DFT results

Compound & System & Theory & Remark & Result \\
\hline
γ-InSe in space group R3m with As on 2% of its Se sites, N(As) = 3.4×10²⁰ cm⁻³ & bulk layered crystal, periodic array of neutral dopants, site beside 3 In (in its layer's lower half, along z), at the undoped r2SCAN+rVV10 lattice, site symmetry 3m, no spin-orbit coupling & r²SCAN on r²SCAN+rVV10 geometries & the same calculation in HSE06 missed its lab check; another form is close in energy, and other methods may prefer it & c-axis optical mass m*$_{opt}$ (undoped host, rigid bands, same hole concentration) 0.212 m0; optical mass for E ⊥ c in the rigid-band model of the undoped crystal at matched hole density 1.41 m0 \\
InAlP2 (P-4m2) with Si on 6.25% of the P sites (1.4×10²¹ cm⁻³) & ordered alloy, periodic array of neutral dopants, at the undoped r2SCAN lattice, no spin-orbit coupling & r2SCAN & the same calculation in HSE06 missed its lab check & c-axis optical mass m*$_{opt}$ (undoped host, rigid bands, same hole concentration) 0.723 m0; optical mass for E ⊥ c in the rigid-band model of the undoped crystal at matched hole density 0.680 m0 \\
Si$_{3}$Ge (P-4m2) at a substitutional Tl doping level of 1.5×10²¹/cm³ (12.5% of Ge positions) & ordered alloy, periodic array of neutral dopants, at the undoped r2SCAN lattice, no spin-orbit coupling & LAK on r²SCAN geometries & the same calculation in HSE06 missed its lab check & c-axis optical mass m*$_{opt}$ (undoped host, rigid bands, same hole concentration) 0.390 m0; optical mass for E ⊥ c in the rigid-band model of the undoped crystal at matched hole density 0.388 m0 \\
α-phase Ga$_{2}$O$_{3}$ (space group R-3c) with 6.25% of the Ga atoms replaced by Ta (2.6×10²¹ cm⁻³) & periodic array of neutral dopants, at the undoped r2SCAN lattice, no spin-orbit coupling & HSE06 on r²SCAN geometries & this method missed its lab check; dopant states pin the Fermi level, so the carrier count is an estimate & rigid-band optical mass m*$_{opt}$ along c of the undoped crystal at matched electron density 0.322 m0; optical effective mass for E ⊥ c (pure host, rigid bands, equal electron count) 0.310 m0 \\